{"formula": "Co3Ru3Ta2", "sg": "P4mm, No. 99", "case": "substitutional nickel on the cobalt site (NiCo) (next to 4 Co, 4 Ru and 4 Ta), 1 in 12", "xc": "GGA-PBEsol", "electronic DOS in a window of about ±0.4 eV centered on the Fermi energy [states/eV per atom]": 1.081}
{"formula": "MoZrO4 (110) surface", "sg": "I4_1/amd, No. 141", "case": "5.3 Å film", "xc": "HSE", "ionization potential [eV]": 4.9}
{"formula": "L12 AgPt3", "case": "substitutional gallium on the platinum site (GaPt), 16.7% Ga", "xc": "r²SCAN", "electronic DOS in a window of about ±0.4 eV centered on the Fermi energy [states/eV per atom]": 0.526}
{"formula": "Pb4Ni3La4", "sg": "R3, No. 146", "case": "substitutional strontium on the lanthanum site (SrLa) (7-fold site), 1 in 12", "xc": "HSE", "electronic DOS in a window of about ±0.4 eV centered on the Fermi energy [states/eV per atom]": 0.500}